{"compound": "monoclinic HfO2", "space_group": "P21/c", "system": "La on Hf's site next to W on Hf's site, charge -2, spin 3/2, about C1 symmetry, nucleus: Hf with 7 O at 2.06 to 2.19 Å, 3.2 Å from the atom with the most spin", "method": "PBEsol on HSE06 geometries", "remark": "hardly checked against measurements for such a metal; the isotropic part lacks core polarization", "A_iso(¹⁷⁷Hf) [MHz]": 9.72, "¹⁷⁷Hf dipolar HFC A_dip (A∥ = A_iso + 2A_dip) [MHz]": -0.13}